Relaxed structures from a DFT study of CH2N adsorbed on Al/Cu-terminated η2-CuAl(001) (axes b < c < a)

They can include metastable forms and reference structures, such as a clean host or a free molecule. Learned potentials proposed many of the starting structures, and made any amorphous part.

A slab (Al60CCu55H2N), relaxed in rev-vdW-DF2 with the first 80 atoms held:
119
Lattice="11.861 0 0 -5.7262 10.3872 0 0 0 27.5" pbc="T T F"
Al 3.222 1.439 6
Cu 5.719 1.651 6.026
Al -0.295 3.516 6
Cu 2.202 3.728 6.026
Al 8.048 5.594 6
Cu -1.315 5.806 6.026
Al 4.531 7.671 6
Cu 7.028 7.883 6.026
Al 1.013 9.749 6
Cu 3.511 9.961 6.026
Al 8.217 1.863 6.053
Al 4.699 3.94 6.053
Al 1.182 6.018 6.053
Al -2.335 8.095 6.053
Al 6.008 10.173 6.053
Cu 1.074 1.818 7.314
Cu 9.417 3.895 7.314
Cu 5.9 5.973 7.314
Cu 2.382 8.05 7.314
Cu -1.135 10.128 7.314
Cu 10.333 1.429 7.399
Cu 6.815 3.507 7.399
Cu 3.298 5.584 7.399
Cu -0.219 7.662 7.399
Cu -3.737 9.739 7.399
Al 5.745 1.694 8.638
Al 2.228 3.772 8.638
Al -1.29 5.849 8.638
Al 7.054 7.926 8.638
Al 3.536 10.004 8.638
Al 2.954 0.985 8.86
Al -0.563 3.063 8.86
Al 7.78 5.14 8.86
Al 4.263 7.217 8.86
Al 0.745 9.295 8.86
Al 0.163 0.276 9.083
Al 8.507 2.353 9.083
Al 4.989 4.431 9.083
Al 1.472 6.508 9.083
Al -2.046 8.586 9.083
Cu 7.436 0.541 10.321
Cu 3.919 2.618 10.321
Cu 0.401 4.696 10.321
Cu -3.116 6.773 10.321
Cu 5.227 8.851 10.321
Cu 4.834 0.152 10.406
Cu 1.317 2.229 10.406
Cu -2.201 4.307 10.406
Cu 6.143 6.384 10.406
Cu 2.625 8.462 10.406
Al 9.552 0.107 11.668
Cu 0.189 0.319 11.694
Al 2.686 0.531 11.72
Al 6.035 2.185 11.668
Cu 8.532 2.397 11.694
Al -0.832 2.608 11.72
Al 2.517 4.262 11.668
Cu 5.015 4.474 11.694
Al 7.512 4.686 11.72
Al -1 6.34 11.668
Cu 1.497 6.551 11.694
Al 3.995 6.763 11.72
Al -4.518 8.417 11.668
Cu -2.02 8.629 11.694
Al 0.477 8.841 11.72
Cu 7.404 0.486 12.982
Cu 3.886 2.564 12.982
Cu 0.369 4.641 12.982
Cu -3.148 6.718 12.982
Cu 5.195 8.796 12.982
Cu 4.802 0.097 13.067
Cu 1.284 2.175 13.067
Cu -2.233 4.252 13.067
Cu 6.111 6.33 13.067
Cu 2.593 8.407 13.067
Al 0.214 0.362 14.305
Al 8.557 2.44 14.305
Al 5.04 4.517 14.305
Al 1.523 6.595 14.305
Al -1.995 8.672 14.305
Al 5.786 1.77 14.539
Al 2.26 3.839 14.536
Al -1.251 5.92 14.533
Al 3.546 10.101 14.512
Al 7.099 7.92 14.571
Al 2.996 1.055 14.725
Al 4.245 7.246 14.712
Al -0.536 3.102 14.779
Al 7.843 5.179 14.78
Al 0.764 9.344 14.758
Cu 5.433 9.216 15.939
Cu -3.803 9.629 15.922
Cu 10.29 1.245 16.126
Cu 6.725 3.395 16.098
Cu 3.218 5.438 16.074
Cu -0.297 7.508 16.081
Cu 7.694 0.994 16.195
Cu 4.168 3.062 16.185
Cu 0.654 5.093 16.205
Cu -2.88 7.255 16.253
Al 8.927 3.083 17.114
Al 5.43 5.216 17.131
Al 1.909 7.218 17.115
Al -1.634 9.303 17.095
Cu 3.019 1.108 17.219
Cu 4.374 7.391 17.217
Al 5.496 1.304 17.302
Cu -0.469 3.115 17.313
Al 1.948 3.272 17.278
Al -1.523 5.44 17.302
Cu 7.848 5.389 17.308
Cu 0.845 9.449 17.256
Al 3.34 9.616 17.276
Al 0.514 0.622 17.469
Al 6.847 7.874 17.544
N -5.088 9.471 18.77
C -4.992 9.506 20.047
H 0.648 0.063 20.606
H 7.045 8.596 20.64

A slab (Al60CCu55H2N), relaxed in rev-vdW-DF2 with the first 80 atoms held:
119
Lattice="11.861 0 0 -5.7262 10.3872 0 0 0 27.5" pbc="T T F"
Al 3.222 1.439 6
Cu 5.719 1.651 6.026
Al -0.295 3.516 6
Cu 2.202 3.728 6.026
Al 8.048 5.594 6
Cu -1.315 5.806 6.026
Al 4.531 7.671 6
Cu 7.028 7.883 6.026
Al 1.013 9.749 6
Cu 3.511 9.961 6.026
Al 8.217 1.863 6.053
Al 4.699 3.94 6.053
Al 1.182 6.018 6.053
Al -2.335 8.095 6.053
Al 6.008 10.173 6.053
Cu 1.074 1.818 7.314
Cu 9.417 3.895 7.314
Cu 5.9 5.973 7.314
Cu 2.382 8.05 7.314
Cu -1.135 10.128 7.314
Cu 10.333 1.429 7.399
Cu 6.815 3.507 7.399
Cu 3.298 5.584 7.399
Cu -0.219 7.662 7.399
Cu -3.737 9.739 7.399
Al 5.745 1.694 8.638
Al 2.228 3.772 8.638
Al -1.29 5.849 8.638
Al 7.054 7.926 8.638
Al 3.536 10.004 8.638
Al 2.954 0.985 8.86
Al -0.563 3.063 8.86
Al 7.78 5.14 8.86
Al 4.263 7.217 8.86
Al 0.745 9.295 8.86
Al 0.163 0.276 9.083
Al 8.507 2.353 9.083
Al 4.989 4.431 9.083
Al 1.472 6.508 9.083
Al -2.046 8.586 9.083
Cu 7.436 0.541 10.321
Cu 3.919 2.618 10.321
Cu 0.401 4.696 10.321
Cu -3.116 6.773 10.321
Cu 5.227 8.851 10.321
Cu 4.834 0.152 10.406
Cu 1.317 2.229 10.406
Cu -2.201 4.307 10.406
Cu 6.143 6.384 10.406
Cu 2.625 8.462 10.406
Al 9.552 0.107 11.668
Cu 0.189 0.319 11.694
Al 2.686 0.531 11.72
Al 6.035 2.185 11.668
Cu 8.532 2.397 11.694
Al -0.832 2.608 11.72
Al 2.517 4.262 11.668
Cu 5.015 4.474 11.694
Al 7.512 4.686 11.72
Al -1 6.34 11.668
Cu 1.497 6.551 11.694
Al 3.995 6.763 11.72
Al -4.518 8.417 11.668
Cu -2.02 8.629 11.694
Al 0.477 8.841 11.72
Cu 7.404 0.486 12.982
Cu 3.886 2.564 12.982
Cu 0.369 4.641 12.982
Cu -3.148 6.718 12.982
Cu 5.195 8.796 12.982
Cu 4.802 0.097 13.067
Cu 1.284 2.175 13.067
Cu -2.233 4.252 13.067
Cu 6.111 6.33 13.067
Cu 2.593 8.407 13.067
Al 0.214 0.362 14.305
Al 8.557 2.44 14.305
Al 5.04 4.517 14.305
Al 1.523 6.595 14.305
Al -1.995 8.672 14.305
Al 5.778 1.782 14.533
Al 7.112 7.999 14.528
Al 3.573 10.06 14.524
Al 2.302 3.757 14.592
Al -1.335 5.878 14.602
Al -0.575 3.051 14.658
Al 4.292 7.261 14.749
Al 0.782 9.367 14.72
Al 3.024 1.004 14.767
Al 7.782 5.224 14.791
Cu 0.623 5.026 15.862
Cu -0.287 7.569 15.927
Cu 3.177 5.469 16.042
Cu 10.232 1.259 16.052
Cu 6.748 3.379 16.093
Cu -3.825 9.6 16.088
Cu 7.682 0.969 16.164
Cu 5.472 9.261 16.179
Cu 4.152 3.098 16.265
Cu -2.763 7.195 16.321
Al 0.585 1.051 17.113
Al 8.956 3.076 17.136
Cu -0.52 3.22 17.089
Al 5.407 5.147 17.127
Al -1.625 9.296 17.134
Cu 0.815 9.423 17.221
Cu 3.012 1.19 17.27
Al 5.499 1.31 17.302
Cu 7.979 5.296 17.312
Cu 4.286 7.332 17.266
Al 6.828 7.515 17.289
Al 3.248 9.534 17.259
Al 1.66 7.033 17.448
Al 1.971 3.599 17.64
Al -1.034 5.67 17.646
N 0.625 5.928 18.566
C 1.348 4.838 19.207
H 2.227 5.202 19.767
H 0.72 4.245 19.894

A slab (Al60CCu55H2N), relaxed in rev-vdW-DF2 with the first 80 atoms held:
119
Lattice="11.861 0 0 -5.7262 10.3872 0 0 0 27.5" pbc="T T F"
Al 3.222 1.439 6
Cu 5.719 1.651 6.026
Al -0.295 3.516 6
Cu 2.202 3.728 6.026
Al 8.048 5.594 6
Cu -1.315 5.806 6.026
Al 4.531 7.671 6
Cu 7.028 7.883 6.026
Al 1.013 9.749 6
Cu 3.511 9.961 6.026
Al 8.217 1.863 6.053
Al 4.699 3.94 6.053
Al 1.182 6.018 6.053
Al -2.335 8.095 6.053
Al 6.008 10.173 6.053
Cu 1.074 1.818 7.314
Cu 9.417 3.895 7.314
Cu 5.9 5.973 7.314
Cu 2.382 8.05 7.314
Cu -1.135 10.128 7.314
Cu 10.333 1.429 7.399
Cu 6.815 3.507 7.399
Cu 3.298 5.584 7.399
Cu -0.219 7.662 7.399
Cu -3.737 9.739 7.399
Al 5.745 1.694 8.638
Al 2.228 3.772 8.638
Al -1.29 5.849 8.638
Al 7.054 7.926 8.638
Al 3.536 10.004 8.638
Al 2.954 0.985 8.86
Al -0.563 3.063 8.86
Al 7.78 5.14 8.86
Al 4.263 7.217 8.86
Al 0.745 9.295 8.86
Al 0.163 0.276 9.083
Al 8.507 2.353 9.083
Al 4.989 4.431 9.083
Al 1.472 6.508 9.083
Al -2.046 8.586 9.083
Cu 7.436 0.541 10.321
Cu 3.919 2.618 10.321
Cu 0.401 4.696 10.321
Cu -3.116 6.773 10.321
Cu 5.227 8.851 10.321
Cu 4.834 0.152 10.406
Cu 1.317 2.229 10.406
Cu -2.201 4.307 10.406
Cu 6.143 6.384 10.406
Cu 2.625 8.462 10.406
Al 9.552 0.107 11.668
Cu 0.189 0.319 11.694
Al 2.686 0.531 11.72
Al 6.035 2.185 11.668
Cu 8.532 2.397 11.694
Al -0.832 2.608 11.72
Al 2.517 4.262 11.668
Cu 5.015 4.474 11.694
Al 7.512 4.686 11.72
Al -1 6.34 11.668
Cu 1.497 6.551 11.694
Al 3.995 6.763 11.72
Al -4.518 8.417 11.668
Cu -2.02 8.629 11.694
Al 0.477 8.841 11.72
Cu 7.404 0.486 12.982
Cu 3.886 2.564 12.982
Cu 0.369 4.641 12.982
Cu -3.148 6.718 12.982
Cu 5.195 8.796 12.982
Cu 4.802 0.097 13.067
Cu 1.284 2.175 13.067
Cu -2.233 4.252 13.067
Cu 6.111 6.33 13.067
Cu 2.593 8.407 13.067
Al 0.214 0.362 14.305
Al 8.557 2.44 14.305
Al 5.04 4.517 14.305
Al 1.523 6.595 14.305
Al -1.995 8.672 14.305
Al 2.264 3.853 14.522
Al -1.246 5.911 14.526
Al 7.086 7.994 14.525
Al 3.589 10.075 14.523
Al 5.752 1.705 14.604
Al 2.959 1.035 14.739
Al 0.787 9.324 14.739
Al -0.539 3.111 14.751
Al 7.814 5.197 14.752
Al 4.294 7.262 14.751
Cu 10.269 1.286 16.078
Cu 6.748 3.393 16.052
Cu 3.203 5.459 16.078
Cu -0.327 7.528 16.057
Cu -3.803 9.58 16.057
Cu 7.686 1.001 16.157
Cu 4.201 3.058 16.157
Cu 0.669 5.128 16.187
Cu -2.89 7.156 16.157
Cu 5.475 9.294 16.187
Al 0.642 0.967 17.132
Al 8.95 3.057 17.138
Al 5.391 5.158 17.138
Al 1.844 7.261 17.133
Cu 3.154 1.083 17.212
Cu 0.735 9.518 17.212
Cu -0.424 3.192 17.262
Al 2.058 3.351 17.31
Cu 7.862 5.28 17.28
Al -1.503 5.449 17.318
Cu 4.308 7.401 17.262
Al 6.805 7.547 17.318
Al 3.249 9.652 17.311
Al -1.802 9 17.392
Al 5.739 1.683 17.624
N 4.759 0.022 18.201
C 5.252 0.855 19.346
H 6.002 0.34 19.96
H 4.439 1.264 19.962

A slab (Al60CCu55H2N), relaxed in rev-vdW-DF2 with the first 80 atoms held:
119
Lattice="11.861 0 0 -5.7262 10.3872 0 0 0 27.5" pbc="T T F"
Al 3.222 1.439 6
Cu 5.719 1.651 6.026
Al -0.295 3.516 6
Cu 2.202 3.728 6.026
Al 8.048 5.594 6
Cu -1.315 5.806 6.026
Al 4.531 7.671 6
Cu 7.028 7.883 6.026
Al 1.013 9.749 6
Cu 3.511 9.961 6.026
Al 8.217 1.863 6.053
Al 4.699 3.94 6.053
Al 1.182 6.018 6.053
Al -2.335 8.095 6.053
Al 6.008 10.173 6.053
Cu 1.074 1.818 7.314
Cu 9.417 3.895 7.314
Cu 5.9 5.973 7.314
Cu 2.382 8.05 7.314
Cu -1.135 10.128 7.314
Cu 10.333 1.429 7.399
Cu 6.815 3.507 7.399
Cu 3.298 5.584 7.399
Cu -0.219 7.662 7.399
Cu -3.737 9.739 7.399
Al 5.745 1.694 8.638
Al 2.228 3.772 8.638
Al -1.29 5.849 8.638
Al 7.054 7.926 8.638
Al 3.536 10.004 8.638
Al 2.954 0.985 8.86
Al -0.563 3.063 8.86
Al 7.78 5.14 8.86
Al 4.263 7.217 8.86
Al 0.745 9.295 8.86
Al 0.163 0.276 9.083
Al 8.507 2.353 9.083
Al 4.989 4.431 9.083
Al 1.472 6.508 9.083
Al -2.046 8.586 9.083
Cu 7.436 0.541 10.321
Cu 3.919 2.618 10.321
Cu 0.401 4.696 10.321
Cu -3.116 6.773 10.321
Cu 5.227 8.851 10.321
Cu 4.834 0.152 10.406
Cu 1.317 2.229 10.406
Cu -2.201 4.307 10.406
Cu 6.143 6.384 10.406
Cu 2.625 8.462 10.406
Al 9.552 0.107 11.668
Cu 0.189 0.319 11.694
Al 2.686 0.531 11.72
Al 6.035 2.185 11.668
Cu 8.532 2.397 11.694
Al -0.832 2.608 11.72
Al 2.517 4.262 11.668
Cu 5.015 4.474 11.694
Al 7.512 4.686 11.72
Al -1 6.34 11.668
Cu 1.497 6.551 11.694
Al 3.995 6.763 11.72
Al -4.518 8.417 11.668
Cu -2.02 8.629 11.694
Al 0.477 8.841 11.72
Cu 7.404 0.486 12.982
Cu 3.886 2.564 12.982
Cu 0.369 4.641 12.982
Cu -3.148 6.718 12.982
Cu 5.195 8.796 12.982
Cu 4.802 0.097 13.067
Cu 1.284 2.175 13.067
Cu -2.233 4.252 13.067
Cu 6.111 6.33 13.067
Cu 2.593 8.407 13.067
Al 0.214 0.362 14.305
Al 8.557 2.44 14.305
Al 5.04 4.517 14.305
Al 1.523 6.595 14.305
Al -1.995 8.672 14.305
Al 2.239 3.875 14.518
Al -1.25 5.918 14.535
Al 7.087 7.987 14.535
Al 3.593 10.075 14.535
Al 5.762 1.694 14.559
Al 2.927 1.013 14.704
Al 7.813 5.202 14.678
Al 0.803 9.314 14.747
Al -0.548 3.093 14.771
Al 4.281 7.238 14.782
Cu 4.099 2.965 15.946
Cu 6.778 3.386 15.855
Cu 7.653 0.964 16.104
Cu 10.178 1.309 16.148
Cu -0.291 7.53 16.079
Cu -3.831 9.599 16.066
Cu 0.645 5.119 16.188
Cu 3.3 5.357 16.184
Cu -2.843 7.235 16.165
Cu 5.466 9.245 16.19
Al 0.549 0.979 17.118
Cu 7.838 5.31 17.1
Al 1.909 7.202 17.111
Al -1.611 9.34 17.13
Cu 3.031 1.141 17.213
Cu -0.535 3.199 17.283
Al 2.004 3.37 17.291
Al -1.595 5.389 17.259
Cu 4.382 7.26 17.313
Al 6.804 7.466 17.282
Cu 0.824 9.498 17.264
Al 3.294 9.609 17.303
Al 5.521 1.521 17.493
Al 8.689 2.931 17.596
Al 5.43 4.591 17.571
N 6.036 3.026 18.498
C 7.33 2.915 19.174
H 7.402 1.984 19.763
H 7.535 3.766 19.845

A slab (Al60CCu55H2N), relaxed in rev-vdW-DF2 with the first 80 atoms held:
119
Lattice="11.861 0 0 -5.7262 10.3872 0 0 0 27.5" pbc="T T F"
Al 3.222 1.439 6
Cu 5.719 1.651 6.026
Al -0.295 3.516 6
Cu 2.202 3.728 6.026
Al 8.048 5.594 6
Cu -1.315 5.806 6.026
Al 4.531 7.671 6
Cu 7.028 7.883 6.026
Al 1.013 9.749 6
Cu 3.511 9.961 6.026
Al 8.217 1.863 6.053
Al 4.699 3.94 6.053
Al 1.182 6.018 6.053
Al -2.335 8.095 6.053
Al 6.008 10.173 6.053
Cu 1.074 1.818 7.314
Cu 9.417 3.895 7.314
Cu 5.9 5.973 7.314
Cu 2.382 8.05 7.314
Cu -1.135 10.128 7.314
Cu 10.333 1.429 7.399
Cu 6.815 3.507 7.399
Cu 3.298 5.584 7.399
Cu -0.219 7.662 7.399
Cu -3.737 9.739 7.399
Al 5.745 1.694 8.638
Al 2.228 3.772 8.638
Al -1.29 5.849 8.638
Al 7.054 7.926 8.638
Al 3.536 10.004 8.638
Al 2.954 0.985 8.86
Al -0.563 3.063 8.86
Al 7.78 5.14 8.86
Al 4.263 7.217 8.86
Al 0.745 9.295 8.86
Al 0.163 0.276 9.083
Al 8.507 2.353 9.083
Al 4.989 4.431 9.083
Al 1.472 6.508 9.083
Al -2.046 8.586 9.083
Cu 7.436 0.541 10.321
Cu 3.919 2.618 10.321
Cu 0.401 4.696 10.321
Cu -3.116 6.773 10.321
Cu 5.227 8.851 10.321
Cu 4.834 0.152 10.406
Cu 1.317 2.229 10.406
Cu -2.201 4.307 10.406
Cu 6.143 6.384 10.406
Cu 2.625 8.462 10.406
Al 9.552 0.107 11.668
Cu 0.189 0.319 11.694
Al 2.686 0.531 11.72
Al 6.035 2.185 11.668
Cu 8.532 2.397 11.694
Al -0.832 2.608 11.72
Al 2.517 4.262 11.668
Cu 5.015 4.474 11.694
Al 7.512 4.686 11.72
Al -1 6.34 11.668
Cu 1.497 6.551 11.694
Al 3.995 6.763 11.72
Al -4.518 8.417 11.668
Cu -2.02 8.629 11.694
Al 0.477 8.841 11.72
Cu 7.404 0.486 12.982
Cu 3.886 2.564 12.982
Cu 0.369 4.641 12.982
Cu -3.148 6.718 12.982
Cu 5.195 8.796 12.982
Cu 4.802 0.097 13.067
Cu 1.284 2.175 13.067
Cu -2.233 4.252 13.067
Cu 6.111 6.33 13.067
Cu 2.593 8.407 13.067
Al 0.214 0.362 14.305
Al 8.557 2.44 14.305
Al 5.04 4.517 14.305
Al 1.523 6.595 14.305
Al -1.995 8.672 14.305
Al 5.803 1.757 14.538
Al 2.277 3.842 14.513
Al -1.259 5.928 14.527
Al 7.097 7.974 14.541
Al 3.574 10.086 14.527
Al 7.791 5.163 14.691
Al 2.986 1.046 14.759
Al -0.549 3.123 14.783
Al 4.296 7.272 14.754
Al 0.783 9.347 14.771
Cu 10.239 1.301 16.073
Cu 6.742 3.364 16.095
Cu 3.213 5.46 16.055
Cu -0.3 7.516 16.104
Cu 5.476 9.28 16.146
Cu -3.813 9.605 16.056
Cu 7.71 1.001 16.232
Cu 4.181 3.051 16.157
Cu 0.654 5.144 16.173
Cu -2.842 7.235 16.218
Al 0.591 0.936 17.149
Al 5.393 5.163 17.106
Cu 7.812 5.343 17.125
Al -1.615 9.323 17.126
Al 1.89 7.214 17.157
Cu 3.049 1.147 17.269
Al 5.517 1.315 17.322
Cu -0.335 3.137 17.267
Al 8.89 3.065 17.278
Al 2.058 3.414 17.323
Cu 4.342 7.388 17.273
Al 6.812 7.57 17.319
Cu 0.85 9.454 17.274
Al 3.324 9.637 17.322
Al -1.54 5.489 17.366
N -1.766 3.943 18.536
C -0.824 3.361 19.331
H -1.035 2.389 19.79
H -0.079 3.988 19.832
